First-principles data

Q: What does LDA give for the (010) surface of K2HgCl4 (C2/m) (10.4 Å film)?
A: The ionization energy is 7.25 eV.